A (11-20)-oriented surface of 6R-CaGe2 (space group R-3m) (8.0 Å thick film) was studied in DFT-PBEsol, where its mean nearest-neighbor separation equals 2.616 Å, its z_max − z_min of the slab's atomic positions equals 6.633 Å and its minimum atomic pair distance r_min equals 2.425 Å. The neutral Ta self-interstitial (Ta_i) in MoSe4Ta (space group P-6m2) (relative to the pure elements, supercell of 24 atoms) was studied in PBE+D3(BJ), where its formation enthalpy equals 0.87 eV. A (110)-oriented surface of CaC2-type BaO2 (13.3 Å thick film) was studied in DFT-r2SCAN, where its mean nearest-neighbor separation equals 1.889 Å, its z_max − z_min of the slab's atomic positions equals 10.69 Å and its minimum atomic pair distance r_min equals 1.491 Å. CNb (space group I4/mmm) (with +1.6% equibiaxial strain applied parallel to (001)) was studied in DFT-PBE, where its electronic density of states near the Fermi level (within about 0.4 eV) equals 0.389 states/eV per atom. The (001) surface of lautite (CuAsS) (space group Pnma) (8.0 Å film) was studied in DFT-PBEsol, where its mean nearest-neighbor separation equals 2.198 Å, its z_max − z_min of the slab's atomic positions equals 6.929 Å and its minimum atomic pair distance r_min equals 2.115 Å. ordered Ga0.2Al0.8P (space group I-4) was studied in GFN1-xTB (tight binding), where its V/N equals 21.6 A^3/atom. Within DFT-r2SCAN, the (100) surface of GeSiO4 (space group P21) (4.3 Å film) is found to have an IP of 8.74 eV. A (10-11)-oriented surface of CaSb2Zn2 (space group P-3m1) (3.5 Å thick film) was studied in DFT-PBE, where its E_surf equals 0.37 J/m^2. The (001) surface of AuBe (space group P213) (4.7 Å film) was studied in DFT (LDA) (remark: doubtful: it includes the strain energy of another functional's geometry), where its E_surf equals 1.41 J/m^2. Ag3Cl5Cu2 (space group C2/m) was studied in DFT-PBEsol, where its ΔHf equals -0.40 eV atom⁻¹. Within DFT-PBEsol, N substituting for O (N_O) (site 2 of 3) in GeO6Si2 (space group C2) (doped with 16.7% nitrogen) is found to have a net spin magnetic moment per cell of 1 μ_B and a largest atomic spin magnetic moment of 0.557 μ_B. A sheet of SnTeSe was studied in DFT-PBE (remark: doubtful), where its EA equals 5.34 eV. A (110) thin film of Al2CoNi (≈8 Å thick, Al → In substitution at the outermost Al sites) was studied in DFT-PBEsol, where its electronic density of states near the Fermi level (within about 0.2 eV) equals 0.599 states/eV per atom. Within DFT-r2SCAN, the (100) surface of YScN2 (space group P4/nmm) (6.7 Å film) is found to have an EA of 1.88 eV. Experimentally, bulk O2Sn (P42/mnm) has a band gap of 3.5 eV (approximate). Within DFT-r2SCAN, a (010)-oriented surface of O2Sn (space group Pbca) (9.7 Å thick film) is found to have a calculated minimum direct energy gap of 2.311 eV. As measured, GaP (cubic, F-43m) has an electron affinity of 4 eV. Within HSE06@PBE, a (11-20)-oriented surface of wurtzite GaP (space group P6_3mc) (3.8 Å thick film) is found to have an EA of 3.54 eV.